Computed values

When the amorphous Ca0.5Zr0.5O1.09N0.27/4H-SiC insulator-semiconductor interface is calculated with r2SCAN with hybrid band edges (remark: a learned potential made the glass; this method failed a lab check: barrier for electrons), the conduction band discontinuity ΔE_c (positive if higher in the insulator) is 0.00500 eV. We ran r2SCAN+rVV10 on a Cu(110)/ScNiBi(110) stack and found that its shortest distance across the interface is 2.47 Å and its interface dipole Δ is 0.589 eV. When a CuInSe2(110)/ScNiSb(110) stack is calculated with r2SCAN+rVV10, the work of interfacial separation is 1.85 J m⁻², the shortest distance across the interface is 2.39 Å and the interface dipole Δ is 0.771 eV. We ran r2SCAN+rVV10 on an AlAs(110)/SrHfO3(001) stack and found that its work of interfacial separation is 1.87 J m⁻², its shortest distance across the interface is 1.78 Å and its interface dipole Δ is 2.08 eV. When a SrPd5(10-10)/CaO(100) stack is calculated with r2SCAN+rVV10 (remark: this method failed a lab check: work of separation), the work of interfacial separation is 1.15 J m⁻². We ran r2SCAN+rVV10 on a CaF2(111)/BaCu2S2(101) stack and found that its work of interfacial separation is 0.881 J m⁻², its shortest distance across the interface is 2.30 Å and its interface dipole Δ is -1.17 eV. We ran r2SCAN+rVV10 on a PbS(100)/MgO(100) stack, coincidence cell 2 and found that its work of interfacial separation is 0.465 J m⁻², its shortest distance across the interface is 2.75 Å and its interface dipole Δ is 0.330 eV. We ran r2SCAN+rVV10 on a Zr3GeO8(001)/Sb2TeSe2(0001) stack and found that its work of interfacial separation is 0.316 J m⁻², its shortest distance across the interface is 3.34 Å and its interface dipole Δ is 0.463 eV.